Calculated properties

Crystal & Space group & Case & Theory & Remark & Result \\
\hline
Ru2Al3 & I4/mmm & S migration by the interstitial mechanism & PBEsol on rescaled r2SCAN geometries & not checked against measurements & migration barrier for diffusion in three dimensions (without zero-point energy) 2.94 eV; migration barrier for diffusion in three dimensions (with zero-point energy from r2SCAN) 2.92 eV \\
C-type scandium oxide & - & vacancy on the Sc sublattice, on Sc bonded to 6 O at 2.12 Å on average, magnetization 1 μB per cell at charge -2 and 0 μB per cell at charge -3 & DD-r2SCAN & one charge is never the lowest (negative U); such values missed their lab check & emission width at 0 K (electron capture at charge -2) 0.66 eV \\
reaction [Pd(C$_{2}$O$_{4}$)(H$_{2}$O)$_{2}$] + C$_{2}$O$_{4}$²⁻ ⇌ [Pd(C$_{2}$O$_{4}$)$_{2}$]²⁻ + 2 H$_{2}$O in aqueous solution & - & ligand, in any protonation state: oxalate & DLPNO-CCSD(T)/CBS//B3LYP-D4 plus ωB97M-V/SMD solvation with no outer waters & the same calculation in ωB97M-V/SMD missed its lab check; the method's mean absolute error on like measurements is 9.5 log units & log10 of the binding constant at 25 °C 16.4 \\
wurtzite gallium nitride & - & Ca dopant on a Ga site adjacent to a P dopant on a N site, overall spin moment 0 μB when the defect charge is +3, 1 μB when it is +2, metastable arrangement when it is +3 & DD-r2SCAN + one-dimensional multiphonon theory with HSE06 coupling & it has rearranged away from the named sites; one charge is never the lowest (negative U); the same atoms are lower as another defect; the repulsion is overstated; such values missed their lab check badly, and real capture can be far faster & direct multiphonon capture cross-section at 300 K (hole capture at charge +2) 1.7e-19 cm² \\
otherwise bare InN(10-10) & - & reaction In(CH3)2* → InCH3* + CH3* (decomposition of an adsorbed fragment; the group's CH3 moves to a surface In atom that is three or more bonds from its site, and its In atom bonds to a surface N atom that is two bonds from its site) at two bonded surface atoms (In-H and N-In(CH3)2), A = 1.61 nm² per surface cell & r2SCAN+rVV10 & the surface rearranged as it relaxed & Bader charge of the reacting N atom at the transition state -1.57 e; Bader charge of the reacting C atom at the transition state -0.53 e \\
glassy La$_{2}$Si$_{2}$O$_{7}$ & - & reaction Si-O + NH3 → Si-NH2 + H-O of one molecule with one Si-O bond, one site chosen for a low-lying TS, bond length 1.63 Å, attacked Si neighbors: 4 O, leaving O neighbors: 1 Si + 2 La, angles to the bond: 100°, 130° & rev-vdW-DF2 on r2SCAN+rVV10 geometries & the same calculation in r2SCAN+rVV10 missed its lab check on reaction energies; a learned potential made the glass; other bonds change too; the search is unsure in glasses with a metal; includes a lasting rearrangement of the glass & reaction energy (from the free gas and the empty glass, negative if favourable) -0.17 eV \\
wurtzite aluminum nitride & - & Pd dopant on an Al site, charge 0, spin 3/2, about C3v symmetry, nucleus: N with 3 Al at 1.86 to 1.88 Å and 1 Pd at 2.08 Å, 2.08 Å from the atom with the most spin, mean of 4 alike & r2SCAN on HSE06 geometries & in a test radical the isotropic part was over 25% off the all-electron value & isotropic ¹⁴N hyperfine coupling a 10.6 MHz; axial ¹⁴N hyperfine coupling b (A∥ = a + 2b) 4.07 MHz \\
reaction AlH2(Cp)* → AlH2* + (Cp)* on Al-terminated Ni2Al3(10-11) & - & - & rev-vdW-DF2 & this method puts whole depositions too far uphill; an adsorbate's ring lies on the surface, and has nearly left its metal & reaction energy (each species adsorbed separately) -0.46 eV \\
hydroxylated anatase TiO2(001), with 4.7 terminal OH per nm² & - & surface Ti atom (bonded to 5 O, and to O of the adsorbate; 1.5 Å below the adsorbate-free surface's top heavy atom) beside the adsorbed product of the step O-TiBr3* + H2O → O-TiBr2(OH)* + HBr (earlier: TiBr4 binds at O-H and loses Br as HBr), coverage 0.78 per nm² & HSE06 ΔSCF on r2SCAN+rVV10 geometries & its lab check passed, but had no case like this; the real surface's full reconstruction is left out; the product may have lower forms; less sure, as electrons probably drifted into a level that the hole pulls down; less sure for a transition metal in a compound & core-level Ti 2p3/2 binding-energy shift (relative to the substrate's own line) 0.07 eV \\
4H-SiC & P63mc & Ga on Si's site next to S on C's site, 4H polytype, charge 0, spin 1/2, on the hexagonal site of C and the hexagonal site of Si, about C1 symmetry, nucleus: Si with 3 C at 1.84 Å and 1 S at 2.17 Å, 3.62 Å from the atom with the most spin & DD-PBE0 on HSE06 geometries & may not be the lowest state of this charge; the cell is far too small for this state; sensitive to the k-mesh & net spin on the atom (in its Voronoi cell) 0.073 electrons \\
tetragonal tungsten disilicide & I4/mmm & solute Fe atoms, Δμ$_{i}$ ≤ 0 and vacancy E$_{f}$ ≥ 0 as the only bounds on the rich limits, no limits from other compounds & PBEsol on r2SCAN geometries & the same calculation in r2SCAN missed its lab check; may not be converged with the cell's size; this route is in doubt & equilibrium activation energy of diffusion by W vacancies, from its most stable site (W-rich) 9.78 eV; equilibrium activation energy of diffusion by W vacancies, from its most stable site (Si-rich) 8.44 eV \\
baddeleyite-type hafnium oxide & - & Ti dopant on a Hf site adjacent to H at an interstitial site, overall spin moment 0 μB when the defect charge is +1, 1 μB when it is 0, metastable arrangement when it is +1 & HSE & - & transition level above valence band (+1/0) 3.30 eV; transition level below conduction band (+1/0) 2.42 eV \\
a-InZnO (In:Zn = 1:2) & - & Zn atom (bonded to 5 O; to 4 O without the defect; 2.23 Å from the defect) at interstitial H (charge -1; as a hydroxyl; nearest metals Zn at 2.2 Å, Zn at 2.4 Å, Zn at 2.5 Å, In at 2.7 Å and In at 2.7 Å) & r²SCAN & such values missed their lab check; a learned potential made the glass; metals trap two of the electrons, and in HSE06 such forms are almost never as stable as charge +1; includes a lasting rearrangement of the glass & quadrupole coupling C_Q of ⁶⁷Zn 20.5 MHz; field-gradient asymmetry η 0.78 \\
hexagonal zinc oxide & P6$_{3}$mc & B4 structure, uniaxial strain ε$_{zz}$ with z ⊥ (10-10), ε$_{xx}$ = ε$_{yy}$ = 0 & r²SCAN & on a k-mesh that may miss the band edges & calculated band gap (at 15% tensile strain) 0.80 eV; calculated band gap (at 16.5% tensile strain) 0.76 eV; calculated band gap (at 18% tensile strain) 0.73 eV; calculated band gap (at 21% tensile strain) 0.95 eV \\
NH$_{2}$/NH-terminated β-Si$_{3}$N$_{4}$(10-10) (4.5 NH$_{2}$ nm⁻², 4.5 NH nm⁻²) & - & band of the scissor of NH2 bonded to Si (6 modes per cell) at the reacting site before the step N-H* + HfCl4 → N-HfCl3* + HCl, in-plane cell area of 1.3 nm² & r2SCAN+rVV10 & such values missed their lab check in r2SCAN+rVV10 & harmonic wavenumber of the band's lowest mode 1582 cm-1; harmonic wavenumber of the band's highest mode 1606 cm-1 \\
abstraction reaction RhH(PF$_{3}$)$_{4}$ + Cl → Rh(PF$_{3}$)$_{4}$ + HCl in the gas phase & - & - & ωB97X-D3(BJ) & - & reaction entropy at 298 K and 1 bar 40.7 J/(mol K); zero-point contribution to the reaction enthalpy -4.8 kJ/mol \\
beta-Ga2O3 & C2/m & F on O's site next to Sn on Ga's site, charge 0, on the O site with 3 Ga at 1.84 to 1.94 Å and the Ga site with 6 O at 1.94 to 2.07 Å & r²SCAN & - & Bader charge of O (one atom 3.3 Å from the defect's centre) -1.29 e; Bader charge of Ga (one atom 3.4 Å from the defect's centre) 1.92 e; Bader charge of O (mean over 4 atoms 3.5 Å from the defect's centre) -1.30 e; Bader charge of Ga (one atom 3.9 Å from the defect's centre) 1.92 e; Bader charge of O (one atom 4.2 Å from the defect's centre) -1.31 e \\
reaction SiH2Cl2* → SiHCl2* + H* on Si-terminated PtSi(011) (axes b < a < c) precovered with 3.8 CH2CHCH2 per nm² & - & in-plane cell area 1.58 nm² & r2SCAN+rVV10//rev-vdW-DF2 & not checked against measurements & reaction energy (each species adsorbed separately) -0.63 eV \\
H-terminated Ge(111) (one H per surface Ge atom) & - & etch step (*Ge)GeH3 → *GeH + GeH2(g) (GeH2 leaving; once the site has reacted with 2 H2), simulation cell of 1.25 nm² & r2SCAN+rVV10 & this method missed its lab check on desorption; may include the relief of strain in an etched pit & reaction energy (to the separated products) 1.99 eV \\
glassy LaAlO$_{3}$ & - & reaction Al-O + HF → Al-F + H-O of one molecule with one Al-O bond, before adsorption, representative 1.79 Å Al–O bond, attacked Al with 4 O neighbours, leaving O with 2 Al + 1 La neighbours at 93°, 126° to the bond & r2SCAN+rVV10 & a learned potential made the glass & Bader charge of the attacked Al 2.47 e; Bader charge of the leaving O -1.63 e \\
amorphous SiBCN with 8% H (modelled as Si28B24N54C8H10) & - & reaction Si-N + CH3OH → Si-OCH3 + H-N of one molecule with one Si-N bond, at one 1.84 Å bond picked for a low transition state and for a low product, with the attacked Si bonded to 4 N, and the leaving N to 3 Si at angles of 108° and 129° to the bond & PBE0-D3(BJ) on r2SCAN+rVV10 geometries & the glass is a bond-switching model; this glass's gap and easiest reactions may be those of defects & calculated gap of the cell at Γ (before the molecule comes) 4.30 eV; calculated gap of the cell at Γ (with the molecule beside it, before it reacts) 4.39 eV; calculated gap of the cell at Γ (at the transition state) 4.35 eV; calculated gap of the cell at Γ (in the product) 4.38 eV \\
Si(100)-(2×1), with one OH and one H on each dimer, and every OH on the same side of the row & - & C atom (in a molecule with no bond to the surface; bonded to H and 2 C; one of 4 alike) of intact adsorbed benzotriazole, coverage 0.85 per nm² & PBEsol ΔSCF on r2SCAN+rVV10 geometries & its lab check passed, but had no case like this; the surface is metastable, as it has a lower form & core-level C 1s binding energy (from the vacuum level of the adsorbate-free surface, calibrated to one measured line) 290.02 eV \\
amorphous In-Ga-Zn-O (In:Ga:Zn = 10:1:1) & - & In atom (neighbours O at 2.08, 2.09 and 2.16 Å; H at 1.73 Å; nearest metal In at 3.35 Å; 1.73 Å from the defect) at an O vacancy holding one H (charge +1; as H on metal; the missing O was bonded to 4 In; nearest metals In at 2.0 Å, In at 2.5 Å, In at 2.6 Å, In at 3.4 Å and In at 4.2 Å) & HSE06 on r2SCAN geometries & such values missed their lab check, which had only other elements; a learned potential made the glass & quadrupole coupling C_Q of ¹¹⁵In -422 MHz; field-gradient asymmetry η 0.66 \\
dimer-reconstructed (100) face of Si$_{0.5}$Ge$_{0.5}$ with OH bound to each dimer's silicon atom and H to its germanium partner, alternating sides along the row & - & etch step (*GeH)(*Si)2Si(OH) + HF(g) + HF(g) → (*GeH)(*Si)SiF(OH) + *SiH + HF(g) (HF breaking the Si-Si back bond, with a second HF as the proton's relay), Si site with initial bond lengths Si–O 1.66 Å, Si–Si 2.35 and 2.36 Å, Si–Ge 2.47 Å, cleavage of the 2.35 Å bond, 1.22 nm² surface cell & r2SCAN+rVV10 & not checked against measurements; a better way to the gas may need less; one random arrangement of the alloy & desorption energy of the gaseous product 0.56 eV \\